compound  system  functional  remark  ground-state Bader charge of Al [e]  Bader charge of Al with the core hole (hole charge included) [e]
bare amorphous Al2O3  surface Al atom (bonded to 5 O; 2.2 Å below the surface's top heavy atom)  r2SCAN on r2SCAN+rVV10 geometries  one small patch, and a learned potential made the glass  2.49  2.93